First-principles data

crystal	space group	case	theory	remark	transition level above valence band (+1/0) [eV]	pressure coefficient of the transition level's height above the valence band (+1/0) [meV/GPa]	pressure coefficient of the transition level's depth below the conduction band (+1/0) [meV/GPa]
4H-SiC	P63mc	C on Si's site next to vanadium (V, which isn't a vacancy) on Si's site, in its lowest form at each charge	DD-r2SCAN	its two charges lie on unlike sites or axes; not checked against measurements	1.05	10	-7